Computed values

1. Zr5N5O2 (C2/m), neutral Zr vacancy (next to 5 N and 2 O), 36-atom cell, from the pure elements: r²SCAN+D3(BJ)-ATM defect formation energy 7.36 eV
2. Mg2Sc6N (Fm-3m), (111) surface, 5.2 Å film: HSE mean density of states in a window of roughly ±0.2 eV centred on EF 0.951 states/eV per atom
3. ullmannite-type IrSbSe, substitutional Fe on the Ir site (FeIr), substituted fraction x = 1/8: LDA total magnetization of the cell 1 μB, maximum local spin moment 1.111 μB
4. monoclinic NaCuMnSe2 (Cm), substitutional Zn on the Cu site (ZnCu), substituted fraction x = 1/6: r²SCAN lattice parameter a 7.105 Å, lattice parameter b 4.102 Å, c 7.156 Å, avg. dopant–NN distance (7 neighbors) 2.758 Å, per-atom volume change ΔV/V0 0.448 %
5. Nb4VC5 (C2/m), (110) surface, 8.8 Å film: GGA-PBEsol vacuum work function 3.63 eV
6. Hg2ZnS3 (Cmc21), (010) surface, 3.5 Å film: WC (remark: doubtful: it includes the strain energy of another functional's geometry) γ_surf 0.22 J m-2
7. tetragonal potassium tetrahydroborate (001) surface, 9.8 Å slab: HSE E_vac − E_VBM 7.56 eV
8. SrZnAsF, (100) film, about 8 Å thick, with Sb for the outermost As: GGA-PBEsol nearest-neighbor distance averaged over all atoms 2.448 Å, thickness between the outermost atoms 6.979 Å, distance from a substituted site to the nearest host atom in the film 2.522 Å